Calculated properties

## InAlSb<sub>2</sub> (R3m), (0001) in-plane biaxial strain of -2%
DFT-PBEsol results
remark: doubtful
CBM effective mass: 0.04 m0